a Br6Cs2KSb(110) slab in Fm-3m was studied in r²SCAN+rVV10 (remark: perhaps lowered by a distortion), where its surface formation energy equals 0.19 J/m². The (10-11) face of Y3GaN2 (yttrium gallium nitride) in P63/mmc was studied in r²SCAN+rVV10, where its surface formation energy equals 1.45 J/m². Within DFT (r2SCAN), an Ag16Se32Si7TiZn8(103) slab in I-4 is found to have a surface formation energy of 0.42 J/m². Within DFT (r2SCAN), the (10-11) face of Hf2Fe3Si (hafnium iron silicide) in P63/mmc is found to have a surface formation energy of 2.63 J/m².